{"formula": "Ca2RuO4", "sg": "Pbca, orthorhombic", "case": "(010) surface plane", "xc": "r²SCAN", "surface energy [J m⁻²]": 1.2}